Crystal	Theory	Breaking C-H bond distance at the TS [Å]	H–O distance in the transition state, forming bond [Å]	TS imaginary mode frequency with a frozen slab (absolute value) [cm^-1]	Bader charge on the adsorbate in the transition state (net) [e]	ZPVE correction to the forward barrier height [eV]
step in which adsorbed CH2CH and adsorbed O react to give adsorbed CH2C and adsorbed OH on Ru(10-11)	rev-vdW-DF2	1.29	1.44	1059	-1.13	-0.16